r²SCAN predicts that orthorhombic Sr₂Ir₅B₄ [Fmmm] has a V/N of 14 Å³ per atom.
r²SCAN predicts that triclinic KTlTe₃ [P1] has a V/N of 38 Å³ per atom.
GGA-PBEsol gives triclinic Th₂Si(P₂O₇)₃ [P1̄] a V/N of 14 Å³ per atom.
r2SCAN+rVV10 predicts that hexagonal Lu₂PbC [P6₃/mmc] has a V/N of 21 Å³ per atom.